DFT results

According to MACE-MPA-0 (machine-learned potential), CdIn4As4O in R3m (remark: without LO-TO splitting) has a top optical phonon of 477 cm⁻¹.